DFT results

## (001)-oriented beta-OsP4 surface, film thickness 18.7 Å
hybrid DFT (HSE06) results
calculated smallest direct gap: 1.235 eV
expt.: bulk OsP4 (h, triclinic, P-1): band gap = 0.6 eV (powder, 450 to 500 K, thermal gap, twice the resistivity activation energy, resistivity vs temperature)

## Ga5AsNSb3 (space group Cm)
DFT (PBEsol) results
volume: 23.1 Å³ per atom

## SiC2N4 (space group Pn-3m), Li substituting for C, 1 in 16
DFT (PBEsol) results
net spin moment of the cell: 3 μB
largest spin moment on one atom: 0.862 μB

## RbCuF3 (space group P4/mbm), neutral Rb interstitial, 30-atom cell
DFT (PBEsol) results
remark: doubtful: it relaxed to a cell whose proportions differ from the given one's by over 8%
density of states within about 0.4 eV of the Fermi level: 0.315 states/eV per atom

## (100)-oriented EuRhSi3 surface (space group I4mm), film thickness 6.2 Å
DFT (PBEsol) results
work function: 4.00 eV

## (101)-oriented PtAu4Cu5 surface (space group P4/mmm), film thickness 11.0 Å
DFT (r2SCAN) results
work function: 4.87 eV

## Hf3GaN2 (space group P6_3/mmc), B_i^{0}, simulation box of 48 atoms
DFT (r2SCAN) results
largest shift of a host atom: 0.290 Å

## Fe2Rh3Cu (space group P-3m1), (10-10) surface, 10.8 Å film
DFT (r2SCAN) results
density of states within about 0.2 eV of the Fermi level: 0.529 states/eV per atom
spin polarisation near the Fermi level: -49.52 %
largest spin moment on one atom: 3.492 μB

## Sc4Hf3Zr3Co4 (space group P-1)
DFT (r2SCAN) results
volume: 19.3 Å³ per atom

## (110)-oriented ZrIrCuAl surface (space group F-43m), film thickness 8.9 Å
hybrid DFT (HSE06) results
remark: doubtful: it includes the strain energy of another functional's geometry
surface energy: 1.69 J/m²

## Ir3Se2Te4 (space group C2/m), (110) surface, 3.9 Å film
DFT (PBEsol) results
work function: 4.63 eV

## (10-10)-oriented NiAl6 surface (space group R-3), film thickness 10.5 Å
DFT (r2SCAN) results
density of states within about 0.2 eV of the Fermi level: 0.369 states/eV per atom

## Cu2CdSnS2Se2 (space group Fmm2)
HISS results
remark: doubtful
calculated widest gap near the Fermi level: 1.488 eV

## GaAlBN3 (space group Cmc2_1), B_i^{0}, simulation box of 24 atoms
DFT (r2SCAN) results
largest shift of a host atom: 0.726 Å

## Bi3Se4 (space group R-3m), S_Se (6-fold site), on 1 of 16 sublattice sites
r2SCAN+SOC results
remark: doubtful: it includes the strain energy of another functional's geometry
substitution energy: 0.07 eV

## Sc2SeS (space group R3m), neutral C interstitial, 52-atom cell
hybrid DFT (HSE06) results
remark: doubtful: the average over energy may be far from the value at the Fermi level itself, and can even change the other way
density of states within about 0.4 eV of the Fermi level: 0.228 states/eV per atom

## Sr2Au4Ge3As (space group P-4m2), V_Au^{0} (site 1 of 3), 30-atom supercell, referenced to the pure elements
rev-vdW-DF2 results
remark: doubtful: it includes the strain energy of another functional's geometry
formation energy: 0.87 eV

## (110)-oriented YZrN2 surface (space group P4/mmm), film thickness 9.4 Å
WC results
remark: doubtful: it includes the strain energy of another functional's geometry
surface energy: 1.33 J/m²

## ScHf2Zn3 (space group P4/mmm)
DFT (PBEsol) results
volume: 17.5 Å³ per atom

## TiPd4Al3 (space group R-3m), (11-20) surface, 8.7 Å film
EAM (force field) results
surface energy: 1.20 J/m²

## LiSbO2 (space group P2_1/m)
vdW-DF2 results
volume: 16.2 Å³ per atom

## wurtzite ZnS
revM06 results
calculated widest gap near the Fermi level: 5.069 eV
calculated gap between filled and empty levels: 5.069 eV
expt.: band gap = 3.91 eV (2H, 2 K, gap at Gamma)

## MgAg2SiSSe3 (space group Cm), Cd_Ag, on 1 of 8 sublattice sites
hybrid DFT (HSE06) results
calculated widest gap near the Fermi level: 1.633 eV
calculated gap between filled and empty levels: 0.000 eV

## (10-10)-oriented RuCo3 surface (space group P-3m1), film thickness 4.4 Å
HSEsol results
remark: doubtful: it includes the strain energy of another functional's geometry
surface energy: 2.26 J/m²

## Ca3MoO6 (space group R-3), P_O (site 1 of 2), on 1 of 24 sublattice sites
DFT (PBEsol) results
net spin moment of the cell: 1 μB
largest spin moment on one atom: 0.449 μB

## In3Al3As5Sb (space group P3m1)
DFT (r2SCAN) results
lattice constant a: 4.225 Å
lattice constant c: 20.72 Å

## In4SbSe3 (space group I4/mmm), (100) surface, 11.8 Å film
DFT (PBEsol) results
surface energy: 0.30 J/m²

## orthorhombic MnNiGe (space group Pnma), neutral Ge-on-Mn antisite, 24-atom cell
DFT (r2SCAN) results
density of states within about 0.4 eV of the Fermi level: 0.446 states/eV per atom
spin polarisation near the Fermi level: -14.80 %
net spin moment of the cell: 23.94 μB
largest spin moment on one atom: 3.682 μB

## ordered Nb2W2.5Mo0.5 (space group P4/mmm), Ta_Nb (site 1 of 2), dopant: Ta, 25%
HLE17 results
density of states within about 0.4 eV of the Fermi level: 0.608 states/eV per atom

## Pd2Au2Ag3 (space group C2/m)
DFT (r2SCAN) results
formation energy: -0.12 eV per atom

## Cd10SSe5Te4 (space group P1), As substituting for Te (site 1 of 4), 1 in 8
DFT (r2SCAN) results
remark: doubtful: the moment doesn't fit the electron count, so bands are partly filled on this k-mesh
net spin moment of the cell: 0.556 μB
largest spin moment on one atom: 0.160 μB

## (101)-oriented CuAl2Se4 surface (space group I-42m), film thickness 9.5 Å
SOGGA results
work function: 5.68 eV